1. molybdenum nickel germanide Mo6Ni16Ge7 (Fm-3m), (111) facet, ISPIN = 1: r2SCAN meta-GGA surface energy per unit area 1.9 J/m²
2. YHf2Re6 intermetallic (Cmcm), (021) facet: r2SCAN meta-GGA surface energy per unit area 2.9 J/m²
3. MnFe (Pmma), (012) surface: r2SCAN meta-GGA (remark: perhaps lowered by a distortion) surface energy per unit area 1.8 J/m²
4. beryllium aluminum chromium oxide BeAlCrO4 (P4122), (111) facet: r2SCAN meta-GGA surface energy per unit area 2.1 J/m²
5. titanium nitride Ti4N5 (I4/m), (130) facet: DFT (PBEsol) surface energy per unit area 1.3 J/m²
6. Ga3BO6 (Pnma), (121) facet: r²SCAN+rVV10 surface energy per unit area 1.6 J/m²
7. Sr2HfGeO6 (I4/m), (001) facet: r2SCAN meta-GGA surface energy per unit area 1.3 J/m²
8. cubic pyrochlore Pb2Ta2O7, (210) facet: r²SCAN+rVV10 (remark: perhaps lowered by a distortion) surface energy per unit area 1.1 J/m²
9. magnesium ruthenium antimonide MgRuSb (F-43m), (110) facet: r2SCAN meta-GGA surface energy per unit area 1.1 J/m²
10. Pt27Cu5 intermetallic (P4/mmm), (100) facet: r2SCAN meta-GGA surface energy per unit area 2.0 J/m²
11. sodium gallium selenide NaGaSe2 (I-42d), (102) facet: r2SCAN meta-GGA surface energy per unit area 0.4 J/m²
12. SrCa(SO4)2 (Pmmn), (100) facet: r2SCAN meta-GGA surface energy per unit area 0.3 J/m²
13. hafnium zirconium oxide HfZrO4 (Pban), (201) facet: r2SCAN meta-GGA surface energy per unit area 1.6 J/m²
14. calcium lanthanum oxide CaLaO2 (R-3m), (10-14) facet: r2SCAN meta-GGA surface energy per unit area 0.8 J/m²
15. Al13AsP10S3 (P3), (41-50) facet: r²SCAN+rVV10 (remark: may be polar) surface energy per unit area 1.1 J/m²
16. MnNi3Pt4 intermetallic (I4/mmm), (110) facet: r2SCAN meta-GGA surface energy per unit area 2.2 J/m²
17. (C3AsN3BrF7)(C3AsN3F8)3 (P1), (1-10) facet: r²SCAN+rVV10 surface energy per unit area 0.1 J/m²
18. scandium zirconium oxide ScZr3O (Pm-3m), (111) facet: r2SCAN meta-GGA surface energy per unit area 1.6 J/m²
19. ZrMo2O8 (P4/nnc), (100) surface: r2SCAN meta-GGA surface energy per unit area 0.4 J/m²
20. ZrBi2 intermetallic (I4/mcm), (112) facet: r2SCAN meta-GGA surface energy per unit area 0.8 J/m²
21. nickel zinc nitride Ni26Zn8N9 (Amm2), (001) facet, ISPIN = 1: r2SCAN meta-GGA surface energy per unit area 0.7 J/m²
22. SrLa2Sb5Se4S8 (P1), (100) facet: r2SCAN meta-GGA surface energy per unit area 0.2 J/m²
23. Mg2RuO4 (P4122), (001) surface: r2SCAN meta-GGA surface energy per unit area 1.4 J/m²
24. tungsten iron nickel boride W2FeNiB2 (Pmn21), (011) facet: r2SCAN meta-GGA surface energy per unit area 3.4 J/m²
25. niobium gallium silicide Nb3GaSi5 (C2), (100) facet: r2SCAN meta-GGA surface energy per unit area 2.1 J/m²
26. Ga2AlP3 (Cc), (010) surface: r2SCAN meta-GGA surface energy per unit area 0.9 J/m²
27. YSnI5 (C2/m), (001) surface: r2SCAN meta-GGA surface energy per unit area 0.0 J/m²
28. Mg4Zn2As2Te3 (I-4m2), (101) surface: r²SCAN+rVV10 surface energy per unit area 0.5 J/m²
29. LiPtZn2 intermetallic (Fm-3m), (111) facet: r²SCAN+rVV10 surface energy per unit area 1.3 J/m²
30. ZnTaReON3 (P-4m2), (110) facet: r2SCAN meta-GGA surface energy per unit area 1.5 J/m²
31. KPtGa6 (P4/mmm), (201) surface: DFT (PBEsol) surface energy per unit area 0.8 J/m²
32. Sr3Zn3Te2O12 (Ia-3d), (100) facet: r²SCAN+rVV10 (remark: may be polar) surface energy per unit area 1.8 J/m²